Simulation summary

Compound	Symmetry	Method	Result
CoH₃Sn	Cmcm	DFT-LDA	heat of formation 0.06 eV/atom
CoRh	P3m1	DFT (PBE)	magnetization M 0.88 μB/atom